DFT results

When a surface O atom (bonded to Si, and to Si of the adsorbate; 0.1 Å above the adsorbate-free surface's top heavy atom) beside the adsorbed product of the step O-H* + Si2H6 → O-SiH3* + SiH4 on α-cristobalite SiO₂(101) with 4.9 Q³ silanols/nm² (coverage 0.61 per nm²) is calculated with r2SCAN+rVV10 (remark: the product may have lower forms), the d(O–Si) is 1.60 Å and the O–Si bond length to the adsorbate is 1.63 Å.